slab of Ge(111) whose top-layer atoms are each capped with one H, etch step Cl2(g) → Cl (on a further Ge) + Cl (on the site's neighbour Ge), with the surface's Ge-Ge and Ge-Ge parted, and Ge-H formed (the first reaction of Cl2 near the Ge-Ge back bond of (*Ge)3GeH), 1.25 nm² cell by HSE06-D3(BJ)//r2SCAN+rVV10 (remark: its electronic state is in doubt; its k-points omit Γ, so the gap may be too wide) → computed band gap of the thin slab at the transition state, including surface states 0.01 eV
SiO$_2$(101) (α-cristobalite, 4.9 single silanols/nm²), reaction O-GaEt2* + H → O-GaEt(CH2CH2)* + H2 (hydrogen abstraction by a radical; following O-H* + GaEt3 → O-GaEt2* + C2H6; the grafted Ga is bonded to one O and one OH of the surface), 1.63 nm² cell by HSE06-D3(BJ)//r2SCAN+rVV10 → computed HOMO–LUMO gap of the thin slab before reaction (including surface states) 5.45 eV, E$_{HOMO}$ − E$_{vac}$ of the slab before the reaction step -6.72 eV, E$_{LUMO}$ of the slab vs. vacuum (before the step) -1.28 eV, computed thin-slab band gap including surface states at the transition state 2.99 eV, computed HOMO–LUMO gap of the thin slab after reaction (including surface states, any gaseous by-product removed) 3.20 eV, highest occupied level of the slab relative to the vacuum level after the reaction and removal of any gaseous product -4.68 eV
hydroxylated monoclinic HfO2(001), with 7.6 bridging OH per nm², reaction O-H* + O-SiH2(NEt2)* → (O)2SiH2* + HNEt2 (later ligand exchange; following O-H* + SiH2(NEt2)2 → O-SiH2(NEt2)* + HNEt2; the grafted Si is bonded to one O of the surface), 1.06 nm² cell by HSE06-D3(BJ)//r2SCAN+rVV10 → computed HOMO–LUMO gap of the thin slab before reaction (including surface states) 4.78 eV, E$_{HOMO}$ − E$_{vac}$ of the slab before the reaction step -6.33 eV, E$_{LUMO}$ of the slab vs. vacuum (before the step) -1.55 eV, computed HOMO–LUMO gap of the thin slab after reaction (including surface states, any gaseous by-product removed) 5.43 eV, highest occupied level of the slab relative to the vacuum level after the reaction and removal of any gaseous product -7.45 eV, position of the reacted slab's lowest empty electronic state relative to E$_{vac}$ after release of any product gas -2.02 eV
bare Cu2O(111), etch step CH2F2(g) → CH2F (on 1 Cu) + F (on 1 Cu), with the surface's Cu-Cu and Cu-Cu formed (CH2F2 breaking its C-F bond), 1.24 nm² cell by HSE06-D3(BJ)//r2SCAN+rVV10 (remark: the saddle covers only a later part of the step; the surface is metastable, as it has a lower form) → computed band gap of the thin slab at the transition state, including surface states 1.77 eV